Calculated properties

When Pd6GeAs2 (P-62m) is calculated with DFT (r2SCAN), the ε″ (interband, 0.5 eV) is 34, the ε″ (interband, 0.75 eV) is 42, the ε″ (interband, 1 eV) is 33, the ε″ (interband, 1.25 eV) is 29, the ε″ (interband, 1.5 eV) is 27 and the ε″ (interband, 2 eV) is 27. When calcium fluoride (CaF) (P4/nmm, no. 129) is calculated with r2SCAN+rVV10, the ε″ (interband, 3 eV) is 1.8 and the ε″ (interband, 5 eV) is 1.4. When NiAl6 intermetallic (Cmcm, no. 63) is calculated with DFT (r2SCAN), the ε″ (interband, 3 eV) is 14 and the ε″ (interband, 5 eV) is 4.5. When holmium boride (HoB4) (P4/mbm, no. 127) is calculated with DFT (r2SCAN), the ε″ (interband, 3 eV) is 8.1 and the ε″ (interband, 5 eV) is 8.6. When Ca2Sn2Bi3 (C2/m) is calculated with r2SCAN+rVV10, the ε″ (interband, 0.5 eV) is 28, the ε″ (interband, 0.75 eV) is 19, the ε″ (interband, 1 eV) is 18, the ε″ (interband, 1.25 eV) is 17, the ε″ (interband, 1.5 eV) is 24 and the ε″ (interband, 2 eV) is 23. When ruthenium aluminum germanide (Ru4AlGe3) (P4/mmm, no. 123) is calculated with DFT (r2SCAN), the ε″ (interband, 3 eV) is 16 and the ε″ (interband, 5 eV) is 7.3. We ran DFT (r2SCAN) on Ti3V intermetallic (Fm-3m, no. 225) and found that its ε″ (interband, 3 eV) is 18 and its ε″ (interband, 5 eV) is 6.6. We ran DFT (r2SCAN) on La3Mg3Ru2 intermetallic (C2/m, no. 12) and found that its ε″ (interband, 3 eV) is 12 and its ε″ (interband, 5 eV) is 5.9. We ran DFT (r2SCAN) on scandium hafnium niobium oxide (Sc2HfNbO) (P4/mmm, no. 123) and found that its ε″ (interband, 0.5 eV) is 83, its ε″ (interband, 0.75 eV) is 43, its ε″ (interband, 1 eV) is 26, its ε″ (interband, 1.25 eV) is 20, its ε″ (interband, 1.5 eV) is 24 and its ε″ (interband, 2 eV) is 21. We ran DFT (r2SCAN) on titanium platinum carbide (Ti4PtC2) (Cmcm, no. 63) and found that its ε″ (interband, 0.5 eV) is 52, its ε″ (interband, 0.75 eV) is 50, its ε″ (interband, 1 eV) is 41, its ε″ (interband, 1.25 eV) is 30, its ε″ (interband, 1.5 eV) is 21 and its ε″ (interband, 2 eV) is 15. We ran DFT (r2SCAN) on Ta2Ru3Rh3 intermetallic (Pmmm, no. 47) and found that its ε″ (interband, 3 eV) is 31 and its ε″ (interband, 5 eV) is 13. When Zr3NbAl12 (P4mm) is calculated with DFT (r2SCAN), the ε″ (interband, 3 eV) is 18 and the ε″ (interband, 5 eV) is 14. When scandium cobalt copper carbide (Sc2CoCuC) (P4/mmm, no. 123) is calculated with DFT (r2SCAN), the ε″ (interband, 0.5 eV) is 69, the ε″ (interband, 0.75 eV) is 29, the ε″ (interband, 1 eV) is 25, the ε″ (interband, 1.25 eV) is 20, the ε″ (interband, 1.5 eV) is 14 and the ε″ (interband, 2 eV) is 14. When nickel platinum telluride (NiPtTe3) (R-3m, no. 166) is calculated with r2SCAN+rVV10, the ε″ (interband, 0.5 eV) is 53, the ε″ (interband, 0.75 eV) is 57, the ε″ (interband, 1 eV) is 43, the ε″ (interband, 1.25 eV) is 31, the ε″ (interband, 1.5 eV) is 26 and the ε″ (interband, 2 eV) is 21. When calcium scandium iridium germanide (Ca2ScIr4Ge3) (P-4m2, no. 115) is calculated with DFT (r2SCAN), the ε″ (interband, 3 eV) is 13 and the ε″ (interband, 5 eV) is 7.5. When Fe5Co3 intermetallic (Cmmm, no. 65) is calculated with DFT (r2SCAN), the ε″ (interband, 3 eV) is 18 and the ε″ (interband, 5 eV) is 5.4. When Th6AsP2S3 (C2/m) is calculated with DFT (r2SCAN), the ε″ (interband, 0.5 eV) is 40, the ε″ (interband, 0.75 eV) is 47, the ε″ (interband, 1 eV) is 24, the ε″ (interband, 1.25 eV) is 12, the ε″ (interband, 1.5 eV) is 6.7 and the ε″ (interband, 2 eV) is 4.1. When LaRhS (P-6m2) is calculated with DFT (r2SCAN), the ε″ (interband, 0.5 eV) is 5.2, the ε″ (interband, 0.75 eV) is 5.3, the ε″ (interband, 1 eV) is 4.5, the ε″ (interband, 1.25 eV) is 7.3, the ε″ (interband, 1.5 eV) is 20 and the ε″ (interband, 2 eV) is 13. We ran DFT (r2SCAN) on RhIrGaAl (P4mm) and found that its ε″ (interband, 3 eV) is 13 and its ε″ (interband, 5 eV) is 6.1. We ran DFT (r2SCAN) on Ba2Sr intermetallic (Immm, no. 71) and found that its ε″ (interband, 0.5 eV) is 45, its ε″ (interband, 0.75 eV) is 29, its ε″ (interband, 1 eV) is 20, its ε″ (interband, 1.25 eV) is 15, its ε″ (interband, 1.5 eV) is 13 and its ε″ (interband, 2 eV) is 7.9. We ran DFT (r2SCAN) on Pt2GaSn intermetallic (P-6m2, no. 187) and found that its ε″ (interband, 0.5 eV) is 7.7, its ε″ (interband, 0.75 eV) is 5.0, its ε″ (interband, 1 eV) is 6.3, its ε″ (interband, 1.25 eV) is 11, its ε″ (interband, 1.5 eV) is 18 and its ε″ (interband, 2 eV) is 10. When SnGe2Te3 (Immm, no. 71) is calculated with r2SCAN+rVV10, the ε″ (interband, 3 eV) is 11 and the ε″ (interband, 5 eV) is 1.6. We ran DFT (r2SCAN) on Y4AsS3 (I4/mmm, no. 139) and found that its ε″ (interband, 0.5 eV) is 14, its ε″ (interband, 0.75 eV) is 3.4, its ε″ (interband, 1 eV) is 1.5, its ε″ (interband, 1.25 eV) is 0.97, its ε″ (interband, 1.5 eV) is 0.92 and its ε″ (interband, 2 eV) is 0.85. When strontium iridium silver nitride (Sr2IrAgN) (P4/mmm, no. 123) is calculated with DFT (r2SCAN), the ε″ (interband, 0.5 eV) is 7.4, the ε″ (interband, 0.75 eV) is 1.2, the ε″ (interband, 1 eV) is 3.3, the ε″ (interband, 1.25 eV) is 15, the ε″ (interband, 1.5 eV) is 20 and the ε″ (interband, 2 eV) is 11.